crystal	symmetry	method	compression modulus [GPa]
Li2Zn	P6/mmm	GGA-PBEsol	33